Simulation summary

Within r2SCAN meta-GGA, volume diffusion of tin in copper (remark: this method missed its lab check) is found to have an activation energy including any defect formation of 1.68 eV.
Within harmonic transition-state theory on optB88-vdW//rev-vdW-DF2, the reaction HCOOH* → HCO* + OH* on Ru(10-15) precovered with 1.8 PhEt per nm² (1.69 nm² cell, PhEt: ethylbenzene) (remark: the same calculation in rev-vdW-DF2 missed its lab check on clean surfaces' barriers; any barrier to entering the layer is left out) is found to have a log10 of the reaction probability per collision from the gas (300 °C, if the layer doesn't block it) of 0.0.
the dissociation of adsorbed CH$_{3}$CH(CH$_{3}$)OH into adsorbed CH$_{3}$C(CH$_{3}$)OH and H on Rh(111) with 1.9 preadsorbed Cp ligands per nm² (1.57 nm² cell) was studied in harmonic transition-state theory on rev-vdW-DF2 (remark: this method missed its lab check on clean surfaces' barriers; any barrier to entering the layer is left out; may be too fast, as any rise to the separated fragments isn't counted), where its log10 of the reaction probability per collision from the gas (300 °C, if the layer doesn't block it) equals -3.3.
Ti on Al's site next to Y on Al's site in wurtzite AlN (P63mc) (in its lowest form at each charge) was studied in DD-r2SCAN (remark: not checked against measurements), where its relaxation volume (charge 0) equals 16.9 Å³, its slope of the formation energy with tensile biaxial strain in the (001) plane (charge 0) equals -492 meV/%, its slope of the formation energy with tensile strain under uniaxial stress along [100] (charge 0, minimum over orientations) equals -187 meV/% and its slope of the formation energy with tensile strain under uniaxial stress along [100] (charge 0, maximum over orientations) equals -169 meV/%.
Ti(C$_{6}$H$_{6}$)$_{2}$/C54-TiSi$_{2}$(111) (Si termination, CH$_{3}$ precoverage 7.7 nm⁻²) (1.82 nm² cell) was studied in RPBE//rev-vdW-DF2 (remark: the same calculation in rev-vdW-DF2 missed its lab check on clean surfaces; the surface itself rearranges; it binds differently on the clean surface), where its change in adsorption energy from the clean surface (positive if weaker) equals 0.31 eV.
an MFM capacitor of o-phase (Pca21) Hf$_{0.5}$Zr$_{0.5}$O$_{2}$ (001) with its ZrN(001) top and bottom electrodes shorted (8 cation planes thick, ordered alloy, rock-salt ZrN strained to fit the film, abrupt single-domain model, polarization counted from cubic fluorite, polarized from bottom to top, with one O moved from the film's outermost layer into the electrode at the bottom interface, one per 53 Å², neutral cell) was studied in LDA on r2SCAN+rVV10 geometries (remark: the same calculation in r2SCAN+rVV10 missed its lab check; the defect may be spread over several sites; includes a slide or shear of the stack; includes the electrode's rearranging), where its energy to move that O into the electrode equals 3.20 eV.
The V_Si–F complex in IrSi (Pnma) (F next to 4 Ir) was studied in r2SCAN meta-GGA (remark: not checked against measurements), where its binding energy of interstitial F to the vacancy (positive if they attract, without zero-point energy) equals 2.20 eV and its binding energy of interstitial F to the vacancy (positive if they attract, with zero-point energy) equals 2.23 eV.
Within ωB97X-D3(BJ), the gas-phase protolysis SiH2Cl2 + HBr → SiHBrCl2 + H2 is found to have an activation entropy at 298 K and 1 bar (from separated reactants, singlet path) of -132.7 J/(mol K) and a zero-point contribution to the activation enthalpy (from separated reactants, singlet path) of 2.3 kJ/mol.
a near-interface Si-O bond (regular, non-defective) in SiO$_{2}$ on polar-face GaN (1.3 Å into the amorphous SiO2 from interface 1, the Ga face, (0001), of GaN against SiO2, total charge 0, reaction: among the atoms of Si-O + HCl, a step that breaks O-H and forms O-H) was studied in r2SCAN+rVV10 (remark: one path at one site in one model; a more direct path may be much lower; not checked against measurements), where its forward barrier equals 1.06 eV and its reverse barrier equals 1.26 eV.
gaseous Pt(MeCp)(CH3)(OH)2 was studied in ωB97X-D3(BJ), where its dipole moment equals 4.47 D.
O interstitial adjacent to the Ga-terminated GaAs(001)/Al$_{2}$O$_{3}$ interface (1.4 Å into the amorphous Al2O3 from interface 2, the lower cation-terminated (001) face of GaAs against Al2O3, bonded to 1 Al + 1 O at charge 0, bonded to 1 Al + 1 Ga at charge -2) was studied in HSE06 hybrid DFT (remark: one site in one model; one charge is only metastable; this method missed its lab check; includes rebonding), where its mass-weighted displacement ΔQ between the charge states (0/-2) equals 12.7 amu^½ Å.
single K atom on free-standing ML 1H-WS$_{2}$ with one empty S column (where it lands) was studied in r2SCAN+rVV10, where its shortest K-S distance equals 3.49 Å.
The reaction O-H* + BBr3 → O-BBr2* + HBr (first ligand exchange) on ($\bar{1}$11) surface of monoclinic HfO$_{2}$, hydroxylated with 2.3 terminal and 2.3 bridging OH per nm² (1.31 nm² cell) was studied in HSE06-D3(BJ)//r2SCAN+rVV10 (remark: not checked against measurements), where its reaction energy (from the separated reactants to the separated products) equals -1.12 eV and its reaction energy (from the separated reactants to the separated products, at the best site found) equals -2.74 eV.
The ligand transfer F* + AlCl2(CH3) → Cl* + AlFCl(CH3), which hands Cl to a top Si atom (originally bonded to 3 N and 1 F) on β-Si$_{3}$N$_{4}$(0001) surface terminated with 6.0 F and 6.0 NH per nm² (1.50 nm² cell) was studied in HSE06-D3(BJ)//r2SCAN+rVV10 (remark: not checked against measurements), where its adsorption energy before reaction (negative if bound) equals -0.99 eV, its reaction energy (from the separated reactants to the separated products) equals 0.31 eV, its reaction energy (from the separated reactants to the adsorbed products, before desorption) equals -0.69 eV and its desorption energy of the gaseous product equals 1.00 eV.
An O atom (bonded to 1 In and 3 Zn; 3.20 Å from the defect) at an O vacancy holding two H (charge 0; as two H on metals; the missing O was bonded to 1 In and 3 Zn; nearest metals In at 2.0 Å, Zn at 2.1 Å, Zn at 2.1 Å, Zn at 2.3 Å and In at 3.3 Å) in amorphous In-Zn-O with In:Zn = 1:3 was studied in HSE06 on r2SCAN geometries (remark: such values missed their lab check; a learned potential made the glass; the sign means little, as η is near 1), where its quadrupole coupling C_Q of ¹⁷O equals -2.66 MHz.
Within r2SCAN-D4/SMD//B3LYP-D4, the aqueous cleavage of the Ge-Si bond of GeH(OH)2-SiH3 (a cluster model of SiGe) by NH2O⁻ (3 further explicit waters, etchant at 1 mol/L, associative path) (remark: this method missed its lab check; ωB97M-V's barriers for Ge and SiGe are far above those from measured etch rates) is found to have a Gibbs energy barrier at 25 °C (largest rise from the reactants or any minimum reached first) of 92.5 kJ/mol and a log10 of the Eyring rate per bond in s⁻¹ (25 °C, 1 mol/L of etchant) of -3.4.
Within r2SCAN meta-GGA, a Pt-on-Mo substitution in MoN (Pnma) (remark: not checked against measurements; the perfect host can distort, which makes this less sure) is found to have a solution energy (against bulk Pt and bulk Mo) of 4.01 eV.
Within r2SCAN meta-GGA, H interstitial near the amorphous ZrO$_{2}$/amorphous Al$_{2}$O$_{3}$ interface (4.2 Å into the amorphous ZrO2 from interface 2, bonded to 1 O at charge +1, bonded to 2 Zr at charge -2, Fermi level at the VBM of amorphous ZrO2, against H2 molecules) (remark: one site in one model; the H stays a proton, with its electrons on the stack's own atoms; not checked against measurements) is found to have a formation energy (charge 0) of 1.54 eV.
the reaction SiH3N(CH3)2* → N(CH3)2* + SiH3* on Si-terminated MnP-type RhSi(011) (axes b < a < c) precovered with 3.8 N(CH3)2 per nm² (1.58 nm² cell) was studied in optB88-vdW//rev-vdW-DF2 (remark: the same calculation in rev-vdW-DF2 missed its lab check on clean surfaces' barriers; an adsorbed state may be short-lived; it may split as it lands; the layer rearranges into a higher form than its reference, and a lower one may exist; only an estimate, as no saddle converged), where its activation barrier from the adsorbed reactant equals 0.36 eV.
An O atom (neighbours In at 2.06 Å (which has 5 O), In at 2.07 Å (5 O), In at 2.07 Å (6 O); 2.51 Å from the defect) at an O vacancy (charge 0; the missing O was bonded to 4 In; nearest metals In at 1.9 Å, In at 2.0 Å, In at 2.4 Å, In at 2.5 Å and In at 3.6 Å) in amorphous In2O3 was studied in r2SCAN with half a core hole (remark: such values missed their lab check; a learned potential made the glass; it may ionize in a larger cell), where its shift of the onset of the O K-edge absorption (relative to the same atom without the defect) equals -0.21 eV and its shift of the centroid of the O K-edge absorption (relative to the same atom without the defect) equals -0.20 eV.
Within rev-vdW-DF2, the band of the Si-O stretch of OH bonded to Si (mixed with the bend of OH bonded to Si; motion of the slab's own bonds; the lower in wavenumber of 2 such; one mode per cell) at the reacting site before the step Zr-O-H* + Hf(NMe2)4 → Zr-O-Hf(NMe2)3* + HNMe2 (earlier: ZrCl4 binds at O-H and loses Cl as HCl, then H2O replaces the grafted group's Cl with OH, releasing HCl (three times)) on low-cristobalite SiO$_{2}$(101) (single-silanol coverage: 4.9 nm⁻²) (1.6 nm² cell) (remark: such values missed their lab check in r2SCAN+rVV10) is found to have a harmonic wavenumber of 909 cm-1.
Interstitial Ru at the 90° Shockley partial in Si (Fd-3m) (Burgers vector 1/6⟨112⟩, line along ⟨110⟩, glide plane (111), core structure: glide set, with the double-period reconstruction, one defect per 15.4 Å of line) was studied in r2SCAN meta-GGA, where its distance from Ru to its nearest atom (in the bulk, charge 0) equals 2.44 Å, its Löwdin charge of Ru (in the bulk, charge 0) equals 0.22 e, its Hirshfeld moment of Ru (in the bulk, charge 0) equals 0.96 μB and its relaxation volume (in the bulk, charge 0) equals 2.2 Å³.
A Rh-on-Al substitution in ordered Ga$_{0.25}$Al$_{0.75}$P (P$\bar{4}$3m) (an ordered alloy) was studied in HSE06 hybrid DFT, where its distance from the Rh atom to its nearest neighbour, P (charge +2) equals 2.27 Å, its displacement of the Rh atom from the lattice site (charge +2) equals 0.01 Å, its distance from the Rh atom to its nearest neighbour, P (charge +1) equals 2.28 Å, its displacement of the Rh atom from the lattice site (charge +1) equals 0.08 Å, its distance from the Rh atom to its nearest neighbour, P (charge 0) equals 2.32 Å and its displacement of the Rh atom from the lattice site (charge 0) equals 0.00 Å.
Within r2SCAN molecular dynamics, one impact of a neutral 50 eV Ar atom on pristine Si$_{0.5}$Ge$_{0.5}$(100) in the p(2×2) asymmetric-dimer configuration (incident at 75° from the normal, on a line that passes 1.37 Å from Ge 1.4 Å below the top and 1.78 Å from Si 0.9 Å below the top, slab at 0 K, depths below the host's highest atom, negative above it) (remark: one trajectory, not a mean) is found to have a depth of the projectile (at 201.9 fs) of -2.38 Å.